DFT results

Within r2SCAN+rVV10, triclinic C₁₈H₄F₄N₄S₄ (#2) (P = 1.5 GPa) is found to have a reciprocal of the direction-averaged inverse hole effective mass of 1.395 m_e.
Within r2SCAN+rVV10, HfFePd6 (P4/mmm) (-1.6% biaxial strain in the (001) plane) is found to have a near-Fermi-level density of states (DOS, window half-width ≈ 0.2 eV) of 0.368 states/eV per atom, a spin polarisation in the vicinity of the Fermi level of -14.11 %, a largest atomic spin magnetic moment of 3.651 μ_B, an orbital contribution to the magnetic moment of the most magnetic element of 0.051 μ_B, an elastic strain energy of 6.241 meV per atom and an avg. in-plane stress (+ = tension) of -4.221 GPa.
Within PET-OMat-S+D3(BJ) (machine-learned potential), hexagonal SnSSe (#186) (biaxially strained by +2% in the (0001) plane) (remark: without LO-TO splitting) is found to have a highest phonon wavenumber at q = 0 (without LO–TO splitting) of 306 cm⁻¹.
Within PBEsol, monoclinic Be₂Cd₂Se₃Te (#5) is found to have a minimum optical phonon frequency ω_min at the Γ point (imaginary modes negative) of 54.39 cm⁻¹, a one-third of the trace of the high-frequency dielectric tensor of 7.419 and a mean long-wavelength refractive index of 2.724.
Within PBEsol, tetragonal Hg₃SeTe₂ (#119) is found to have an a-axis length of 4.539 angstrom, a unit-cell edge length c of 19.08 angstrom, a theoretical density of 7.906 g/cm^3, a mean nearest-neighbor separation of 2.752 angstrom, a minimum distance from Te to its nearest neighbors of 2.812 angstrom and a largest Te–ligand distance in the first coordination shell of 2.813 angstrom.
When CeNi (Cmcm) is measured, the formation enthalpy is -60.6 kJ/mol, or -0.314 eV/atom (CrB type). Within r²SCAN, orthorhombic Ce-Ni compound CeNi (#63) is found to have a formation energy per atom of -0.25 eV per atom.
HfPtS3Te (P3m1) was studied in vdW-DF3-opt2, where its atomic volume equals 22.8 Å^3/atom.
Within AM05, cubic Nb-Pt compound NbPt₃ (#221) (uniaxially strained by +1.5% along [001], zero transverse strain) is found to have a near-Fermi-level density of states (DOS, window half-width ≈ 0.2 eV) of 1.414 states/eV per atom and an average Fermi velocity of 2.415 10⁵ m/s.
Ti3Cu4 (I4/mmm) (-2.4% uniaxial strain along [001]) was studied in r²SCAN, where its mean lateral strain ε_lat equals 0.829 %.
Within PBEsol, tetragonal zinc manganese silicide (ZnMnSi) (#129) (remark: not the ground state) is found to have a bulk modulus B of 140 GPa.
Within r²SCAN, tetragonal Al-Co-Cu compound Al₃Co₂Cu₂ (#139) (P = 3 GPa) is found to have an a-axis length of 2.964 angstrom, a unit-cell edge length c of 19.06 angstrom, a theoretical density of 6.465 g/cm^3, a mean nearest-neighbor separation of 2.451 angstrom and a ⟨dNN⟩ (Al site, 14-fold coordination) of 2.692 angstrom.
Within r²SCAN, rhombohedral ScB₆As₇ (#146) is found to have a formation energy per atom of -0.02 eV per atom.
rhombohedral Ni-Ag-Cu-In compound Ni₃AgCu₂In₂ (#160) was studied in HSE06 (remark: doubtful: it includes the strain energy of another functional's geometry), where its formation energy per atom equals 0.01 eV per atom.
Within r2SCAN+rVV10, tetragonal Ru-Co-Cu compound RuCo₄Cu₄ (#139) (remark: doubtful: it includes the strain energy of another functional's geometry) is found to have a formation energy per atom of 0.18 eV per atom.
Experimentally, unstrained Pb3O4 (red lead, P42/mbc) has a band gap of 2.25 eV. orthorhombic lead oxide (Pb₃O₄) (#55) (biaxially strained by +1% in the (001) plane) was studied in r²SCAN, where its calculated energy gap equals 1.38 eV.
Within r²SCAN, orthorhombic Ca-Y compound Ca₃Y (#65) (P = 4 GPa) is found to have an a-axis length of 3.959 angstrom, a unit-cell parameter b of 5.788 angstrom, a unit-cell edge length c of 11.94 angstrom, a theoretical density of 2.539 g/cm^3, a mean nearest-neighbor separation of 3.506 angstrom and a minimum distance from Ca to its nearest neighbors of 3.506 angstrom.